DFT results

PET-OMat-S+D3(BJ) (machine-learned potential) gives In<sub>4</sub>AsP<sub>3</sub>S<sub>8</sub>Se<sub>8</sub> [C2] a Hill shear modulus of 10.49 GPa, an isotropic Young's modulus in the Voigt–Reuss–Hill (VRH) scheme of 27.21 GPa, a frequency of the highest optical mode at Γ in the computed cell of 544.1 cm-1, an enthalpy of mixing ΔH<sub>mix</sub> from the C2 end members InPS<sub>2</sub>Se<sub>2</sub> and InAsS<sub>2</sub>Se<sub>2</sub> of 0.374 meV per atom, a ν<sub>H</sub> of 0.297 and a polycrystalline longitudinal elastic wave velocity v<sub>l</sub> of 2.984 km s⁻¹.
PET-OMat-S (machine-learned potential) predicts that PtCoAl<sub>3</sub> [P2<sub>1</sub>/m] has a Hill shear modulus of 68.15 GPa, an isotropic Young's modulus in the Voigt–Reuss–Hill (VRH) scheme of 176.0 GPa, a frequency of the highest optical mode at Γ in the computed cell of 371.6 cm-1, a ν<sub>H</sub> of 0.291, a polycrystalline longitudinal elastic wave velocity v<sub>l</sub> of 5.587 km s⁻¹ and a transverse wave speed c<sub>T</sub> in a polycrystalline solid of 3.032 km s⁻¹.
r²SCAN gives LiCu<sub>2</sub>TaSe<sub>4</sub> [P-42m] a Hill shear modulus of 13.13 GPa, an isotropic Young's modulus in the Voigt–Reuss–Hill (VRH) scheme of 32.98 GPa, an elastic modulus C<sub>11</sub> of 68.32 GPa, an elastic modulus C<sub>12</sub> of 13.30 GPa, an elastic modulus C<sub>13</sub> of 4.99 GPa and an elastic modulus C<sub>33</sub> of 33.85 GPa.
MACE-MPA-0 (machine-learned potential) predicts that CaPb<sub>3</sub>Ag<sub>4</sub>Bi<sub>4</sub> [Cm] has a Hill shear modulus of 7.84 GPa, an isotropic Young's modulus in the Voigt–Reuss–Hill (VRH) scheme of 22.02 GPa, a frequency of the highest optical mode at Γ in the computed cell of 126.2 cm-1, an enthalpy of mixing ΔH<sub>mix</sub> from the P63mc end members CaAgBi and PbAgBi of 12.38 meV per atom, a ν<sub>H</sub> of 0.403 and a polycrystalline longitudinal elastic wave velocity v<sub>l</sub> of 2.279 km s⁻¹.
PET-OMAD-S (machine-learned potential) gives ordered Hf<sub>0.75</sub>Zr<sub>0.25</sub>SeH<sub>2</sub> [R3m] a Hill shear modulus of 94.80 GPa, an isotropic Young's modulus in the Voigt–Reuss–Hill (VRH) scheme of 228.7 GPa, an elastic modulus C<sub>11</sub> of 273.5 GPa, an elastic modulus C<sub>12</sub> of 66.05 GPa, an elastic modulus C<sub>13</sub> of 52.62 GPa and an elastic modulus C<sub>33</sub> of 278.7 GPa.
PET-MAD-S 1.6 (machine-learned potential) gives BaAuAl<sub>2</sub>Ge [I4mm] a Hill shear modulus of 43.22 GPa, an isotropic Young's modulus in the Voigt–Reuss–Hill (VRH) scheme of 106.2 GPa, an elastic modulus C<sub>11</sub> of 122.8 GPa, an elastic modulus C<sub>12</sub> of 34.38 GPa, an elastic modulus C<sub>13</sub> of 46.04 GPa and an elastic modulus C<sub>33</sub> of 91.80 GPa.
r²SCAN gives CdHg<sub>5</sub>Te<sub>6</sub> [P31m] a Hill shear modulus of 13.23 GPa, an isotropic Young's modulus in the Voigt–Reuss–Hill (VRH) scheme of 35.72 GPa, an enthalpy of mixing ΔH<sub>mix</sub> from the P63mc end members CdTe and HgTe of 2.563 meV per atom, a ν<sub>H</sub> of 0.350, a polycrystalline longitudinal elastic wave velocity v<sub>l</sub> of 2.799 km s⁻¹ and a transverse wave speed c<sub>T</sub> in a polycrystalline solid of 1.345 km s⁻¹.
PET-OMat-S (machine-learned potential) predicts that ZrTi<sub>4</sub>Ir [C2/m] has a Hill shear modulus of 52.88 GPa, an isotropic Young's modulus in the Voigt–Reuss–Hill (VRH) scheme of 138.7 GPa, a ν<sub>H</sub> of 0.311, a polycrystalline longitudinal elastic wave velocity v<sub>l</sub> of 5.048 km s⁻¹, a transverse wave speed c<sub>T</sub> in a polycrystalline solid of 2.643 km s⁻¹ and an elastic-constant Debye temperature T<sub>D</sub> of 339.9 K.